{"formula": "barium strontium calcium oxide (Ba₃SrCa₂O₆)", "sg": "P6̄2m", "xc": "HSEsol", "remark": "doubtful: it includes the strain energy of another functional's geometry", "energy of mixing from BaSrO2 and BaCaO2 in the P-6m2 structure [meV/atom]": 3.282}